Simulation summary

## the gas-phase dissociative ionization e⁻ + NiHCl → NiH⁺ + Cl + 2 e⁻
PBE0-D3(BJ)//ωB97X-D3(BJ) results
remark: not checked against measurements
thermochemical reaction threshold ΔE(0 K): 11.97 eV

## gas-phase reaction BH2 → BH + H
CCSD(T)//PBE0-D3(BJ) results
remark: not checked against measurements
bond-breaking enthalpy at 298 K: 332.0 kJ mol⁻¹

## Si(100)-p(2×2) (clean, buckled dimers), band of the Mo-O stretch of O bonded to Mo (one mode per cell) at the reacting site after the step MoO2Cl2 → MoO2Cl* + Cl*, 1.2 nm² supercell
GGA-PBEsol results
remark: the product may have lower forms
avg. bond length (stretching bonds): 1.670 Å

## hexagonal wurtzite AlN containing indium on 25% of cation sites, arranged as whole columns along [0001], fully relaxed Al36In12N48 supercell, single-domain
LDA results
remark: not checked against measurements
piezoelectric tensor component e33: 1.44 C/m2
piezoelectric tensor component e31: -0.63 C/m2
piezoelectric tensor component e15: -0.40 C/m2
clamped-film piezoelectric coefficient e31,f: -1.09 C/m2

## amorphous InGaZnO_x (In/Ga/Zn molar ratio 1/4/1), In atom (bonded to 5 O; 3.88 Å from the defect) at an O vacancy holding one H (charge +1; as H on metal; the missing O was bonded to 3 Ga; nearest metals Ga at 1.8 Å, Ga at 2.0 Å, Ga at 2.2 Å, Ga at 3.1 Å and Zn at 3.1 Å)
r²SCAN results
remark: such values missed their lab check, which had only other elements; a learned potential made the glass
¹¹⁵In NQCC (C_Q): -98 MHz
η (EFG): 0.32

## gaseous TaO(NH2)3, name: triamidooxotantalum
ωB97X-D3(BJ) results
ZPVE: 2.131 eV

## Mo(110), with half a layer of O in threefold hollows (2×1), surface Mo atom (bonded to O and 10 Mo, and to N of the adsorbate; 1.1 Å below the adsorbate-free surface's top heavy atom) beside intact adsorbed pyridine, coverage 0.89 per nm²
PBEsol ΔSCF on r²SCAN+rVV10 geometries results
remark: its lab check passed, but had no case like this
Mo 3d5/2 core-electron binding energy (CEBE) from EF on a scale anchored to one measured line: 228.07 eV
Mo 3d5/2 BE shift from the substrate signal: 0.17 eV

## gas-phase dissociation GeMe2(OMe) → GeMe(OMe) + CH3
ωB97M-V//ωB97X-D3(BJ) results
remark: not checked against measurements
BDE(0 K): 1.48 eV

## bcc Nb(110) / bcc W(110) junction, layers bottom-up, max. strain 2.1%, close-packed directions parallel
r²SCAN results
remark: an idealized interface
interfacial separation between the underlying Nb and the overlying W: 2.27 Å
minimum Nb-W distance between the bottom Nb layer and the top W layer: 2.79 Å

## F–P bond scission of PF* to F* + P* over the Ni/Si termination of NiSi(111)
RPBE//rev-vdW-DF2 results
remark: not checked against measurements
reaction energy E_rxn, non-interacting separate adsorbates: -1.68 eV

## CNC(CH3)NCO adsorbed on Ir(111)
r²SCAN+rVV10//rev-vdW-DF2 results
remark: the same calculation in rev-vdW-DF2 missed its lab check
ΔEf [CH4(g)/NH3(g)/H2O(g)/H2(g) reference]: 5.46 eV

## B2H6 on clean Ni(111), undissociated, 1.20 molecules/nm²
RPBE results
remark: the same calculation in r2SCAN+rVV10 missed its lab check; at best metastable, as a reacted form is lower in r2SCAN+rVV10
E_ads (negative for stable adsorption): -0.19 eV

## Cu(111) (clean surface), reaction CoCp2 → Co(C5H5)* + C5H5* (CoCp2 = bis(cyclopentadienyl)cobalt) at a full inhibitor layer of acetylacetone (enol) (bound by Hacac → C5H7O2* + ½ H2; 2.7 per nm²), 1.48 nm² supercell, gas pressure 10 Pa
transition-state theory on optB88-vdW//r²SCAN+rVV10 results
remark: not checked against measurements; a spectator ligand has slipped on or left its metal; from a constrained structure, not a true saddle; the inhibitors move aside, over an unknown barrier; with estimated vibrations
activation energy for reaction out of the adsorbed state from the Arrhenius equation at 250 °C: 1.80 eV
log10 k_fwd (k_fwd in s⁻¹, adsorbed reactant) at 250 °C: -4.7
log10(k_−1/s⁻¹) for the reverse step at 250 °C: 2.1
log10 of the forward turnover frequency in s⁻¹ at 250 °C, neglecting the reverse reaction: -9.3

## inward diffusion of C at the Si-terminated PtSi(011) surface, axes b < a < c, 1.3 C atoms/nm², from its most stable site up to 2.37 Å deep to that 2.37 to 4.73 Å deep
BEEF-vdW + harmonic transition-state theory on rescaled rev-vdW-DF2 geometries and vibrations results
remark: not checked against measurements; a host atom moved far off its site
log₁₀ rate constant (s⁻¹) at 200 °C: 4.7
log₁₀ rate constant (s⁻¹) at 300 °C: 6.1
log₁₀ rate constant (s⁻¹) at 400 °C: 7.2

## interstitial O in amorphous In-Ga-Zn oxide (In:Ga:Zn = 3:2:1), at a site where it rests at charge 0 as a peroxide ion, with O bonded to Ga at 1.86 Å, In at 2.18 Å, and O bonded to Ga at 2.16 Å, In at 2.17 Å, Fermi level at the conduction band minimum, against ½O2
HSE06 (relaxed in HSE06) results
remark: a learned potential made the glass; not checked against measurements, and a related check on crystals missed; one site in one model; includes a lasting rearrangement of the glass
formation energy in charge state -1: 0.38 eV

## elementary step Rh(CH2CHCH2)3* + O* → Rh(CH2CHCH2)2(CH2CHCH)* + OH* on Rh(111)
rev-vdW-DF2 results
remark: a lower path, on which other bonds change too, may exist
dTS(C-H), breaking bond: 1.42 Å
transition-state H–O distance for the bond being formed: 1.27 Å
modulus of the imaginary harmonic frequency of the transition structure on a rigid slab: 1418 cm⁻¹
net atomic Bader charges summed over the adsorbate in the transition state: -0.38 e
zero-point energy correction to the forward activation energy: -0.16 eV

## gaseous GeMeI, name: iodo(methyl)germanium
ωB97M-V//ωB97X-D3(BJ) results
remark: not checked against measurements
first vertical ionization energy: 8.71 eV
AIE: 8.45 eV
electron affinity (adiabatic): 1.27 eV

## pristine m-WO3(001), ordered monolayer of the sulfonic acid C8H18O3S (R-SO3H → RSO3* + H*, R = octyl, H* on a surface anion), 3.69 molecules per square nanometre, with 2 in the computational cell
rev-vdW-DF2 results
remark: this kind of calculation missed its lab check; such tilts were far too large
average chain tilt angle with respect to the surface normal: 45.5 deg

## hydroxylated monoclinic ZrO2(-111) with 4.5 bridging OH nm⁻², bis(cyclopentadienyl)ruthenium adsorbed, 1.33 nm² surface unit cell
transition-state theory on rev-vdW-DF2//r²SCAN+rVV10 results
remark: not checked against measurements
Arrhenius E_des for intact molecular desorption at 250 °C: 0.59 eV
common logarithm of k_des in s⁻¹ for the molecularly adsorbed species leaving intact at 150 °C: 9.6
common logarithm of k_des in s⁻¹ for the molecularly adsorbed species leaving intact at 250 °C: 10.9
common logarithm of k_des in s⁻¹ for the molecularly adsorbed species leaving intact at 350 °C: 11.8
common logarithm of k_des in s⁻¹ for the molecularly adsorbed species leaving intact at 450 °C: 12.5

## Ru(0001) (clean surface), reaction [C2H3O2]* + Hf(OtBu)4 → OtBu* + [C2H3O2]Hf(OtBu)3* (Hf(OtBu)4 = tetrakis(tert-butoxo)hafnium) at a full inhibitor layer of acetic acid (bound by AcOH → C2H3O2* + ½ H2; 7.6 per nm²), 1.57 nm² surface unit cell
rev-vdW-DF2//r²SCAN+rVV10 results
remark: not checked against measurements; a surface atom is drawn up, over an unknown barrier; from a constrained structure, not a true saddle; its electronic state is in doubt
transition-state energy referenced to the reactants at infinite separation: 6.61 eV
activation barrier relative to the adsorbed state: 7.23 eV

## ordered Hf0.5Zr0.5O2 (Pc), silicon–vacancy defect pair (SiHf–VZr), polar orthorhombic phase, Hf and Zr in alternate (001) planes, charge -4, C1 symmetry, local vibrational mode: the 3rd highest of 4, mostly of atoms other than the defect's Si
r²SCAN results
remark: its lab check passed, but had no case like this
harmonic frequency ω: 831 cm⁻¹
wavenumber ν̃ in the harmonic approximation (Si-30 replacing Si-28 on the defect's Si site): 830 cm⁻¹

## 4H-SiC (P63mc), magnesium–hydrogen defect pair (Mg_Si–H_i), 4H polytype, charge +1, spin 1, on the quasi-cubic site of Si, about Cs symmetry, nucleus: Mg with 4 C at 2.10 to 2.16 Å, part of the defect, 2.13 Å from the atom with the most spin
r²SCAN on HSE06 geometries results
²⁵Mg quadrupolar coupling constant CQ: -2.33 MHz
spin-up minus spin-down electron count in the atom's Voronoi cell: 0.083 electrons

## a-Si3N4 with 4.3 NH2/nm² and 4.3 NH/nm², surface N atom (bonded to 3 Si, and to W of the adsorbate; 1.5 Å below the adsorbate-free surface's top heavy atom) beside intact adsorbed WF6, surface concentration Γ = 0.86 nm⁻²
HSE06 ΔSCF on r²SCAN+rVV10 geometries results
remark: its lab check passed, but had no case like this; one small patch, and a learned potential made the glass; the surface is metastable, as it has a lower form; partly dissociated, with a bond stretched by over 18%
N 1s XPS binding energy referred to the vacuum level of the surface before adsorption and calibrated to a single measured peak: 402.41 eV
N 1s BE shift from the substrate signal: 1.33 eV

## silicon atom replacing selenium in a free-standing InSe monolayer
rev-vdW-DF2 results
favoured charge state q for EF in the middle of the gap: 0.00 e

## wurtzite Al0.75Sc0.25N with 4.17% Gd on the cation sublattice, zero stress, one Al34Sc12Gd2N48 special quasirandom structure (SQS)
r²SCAN results
open-circuit longitudinal sound velocity along the c axis: 8.84 km/s

## the gas-phase dissociative ionization e⁻ + GaI → Ga⁺ + I + 2 e⁻
B2GP-PLYP-D3(BJ)//ωB97X-D3(BJ) results
remark: not checked against measurements
thermochemical reaction threshold ΔE(0 K): 9.46 eV

## amorphous In-Ga-Zn oxide (In:Ga:Zn = 2:3:1), O atom (neighbours Ga at 2.01 Å (which has 5 O), Ga at 2.02 Å (5 O), In at 2.10 Å (4 O), In at 2.25 Å (5 O); 3.41 Å from the defect) at an O vacancy (charge +1; the missing O was bonded to 1 In, 1 Ga and 1 Zn; nearest metals Ga at 1.7 Å, Zn at 2.0 Å, In at 2.1 Å, In at 3.2 Å and Zn at 3.5 Å)
LAK on r²SCAN geometries results
remark: not checked against measurements; a learned potential made the glass; this form is never the stable one in HSE06
¹⁷O Fermi contact term: -49.2 MHz
smallest-magnitude principal value of the ¹⁷O hyperfine tensor: -39.8 MHz
¹⁷O hyperfine tensor eigenvalue of second-largest magnitude: -39.9 MHz
principal value of A(¹⁷O) with the largest magnitude: -68.0 MHz

## surface-bound CH3C on silicon-terminated TaSi2(10-12)
rev-vdW-DF2 results
d_min(C–Si), adsorbate C to surface Si: 1.85 Å
d_min(C–Ta), adsorbate C to surface Ta: 2.27 Å
length of the C–C bond in the adsorbed state: 1.53 Å
adsorbate C–H bond length: 1.10 Å

## an isolated pair of neutral In and Sb atoms, lowest electronic state found, relative to the separate atoms
scalar-relativistic MP2 results
remark: not checked against measurements; less sure, as one determinant describes the pair poorly
interaction potential at an internuclear distance of 0.9 Å: 455.7 eV

## hydroxylated monoclinic HfO2 (-111) facet with 2.3 terminal OH and 2.3 μ-OH groups per nm², O atom (bonded to Mo) of intact adsorbed MoOCl4, surface concentration Γ = 0.76 nm⁻²
r²SCAN ΔSCF on r²SCAN+rVV10 geometries results
remark: its lab check passed, but had no case like this; partly dissociated, with a bond stretched by over 18%; a bond of the surface opens
O 1s core-level shift excluding final-state screening, relative to the same line of the substrate: 2.18 eV

## clean AlN(10-10), gain peak (mostly the N-H stretch of NH bonded to three Al) in the infrared difference spectrum (after less before, reacting groups only, field normal to the surface, 20 cm-1 line width) of the step N2H4(g) → N2H3* + H* (at two bonded surface atoms (bare Al and bare N)), 1.2 nm² supercell
r²SCAN+rVV10 results
remark: not checked against measurements; the product may have lower forms
integrated absorption intensity A gained per cell, as for one IR line of equal height: 3.3 km/mol

## adsorbed Ru cluster of size n = 4 on an isolated MoS2 monolayer with a 1/16 fraction of S vacancies in its top S plane, most stable cluster geometry obtained, surface reaction not included
r²SCAN+rVV10 results
remark: this method missed its lab check; each separated part has a vacancy of its own; rests on an intact structure that is metastable against reacting with the surface
energy gain per atom on clustering of isolated adatoms (positive if clustering is favourable): -0.49 eV
single-atom removal energy, referenced to an isolated adatom on the surface: -0.54 eV
ΔE of fission into supported clusters of size 2 and 2: 0.32 eV